Computed values

Task: estimate the RPA on r2SCAN's orbitals result for an interstitial Ag atom in borosilicate glass with a B:Si ratio of 4:15 (q = +1, cell-to-cell mean) (remark: not checked against measurements; the glass is a bond-switching model; from 1 of 2 cells).
Answer: correction to the r2SCAN migration barrier, 10 Å from the minimum-energy site -0.04 eV